* ScAl3C3 (space group P63/mmc): r2SCAN meta-GGA (remark: doubtful: the gap is so narrow that the bands may be inverted) effective mass of electrons 0.38 m_0
* LiIn5S4Se4 (space group P-42m): OFR2 effective mass of electrons 0.17 m_0
* C14H8Se2 (space group Pbca), under 2 GPa pressure: N12 effective mass of electrons 2.01 m_0
* α-N (space group Pa-3): rev-vdW-DF2 effective mass of electrons 1.79 m_0
* NiPS3 (space group C2/m), +1% axial strain in the [100] direction: r²SCAN+rVV10 (remark: doubtful) effective mass of electrons 1.77 m_0
* C8H18As2O4 (space group C2/m): r²SCAN+D3(BJ) (remark: doubtful) effective mass of electrons 4.18 m_0
* CaB2Se4 (space group Cccm): LAK effective mass of electrons 0.51 m_0
* K2CaBr4 (space group I4/mmm): LAK effective mass of electrons 0.41 m_0